Compound	Space group	Case	Functional	Remark	Result
epsilon-AuSn2	-	-	PW91	-	density of states within about 0.4 eV of the Fermi energy 0.348 states/eV per atom
Pt3NiAl6 (11-20) surface	P3m1, no. 156	6.2 Å slab	GGA-PBEsol	-	⟨dNN⟩ 2.476 angstrom; separation of the film's two opposite outermost atomic planes 4.306 angstrom; shortest interatomic distance 2.375 angstrom
SnGe	C2/m	(100) surface, 10.7 Å film	GGA-PBEsol	-	workfunction 4.3 eV
C49 titanium disilicide (100) surface	-	7.0 Å slab	DFT-LDA	doubtful: it includes the strain energy of another functional's geometry	γ_surf 2.4 J m⁻²